Computed values

## AgNiPd₄Sn₂ (Pmmm)
HISS results
volume: 16 A^3/atom

## Be2Zn5S4Se3 (R3m)
PET-MAD-S 1.6 (machine-learned potential) results
volume: 19 A^3/atom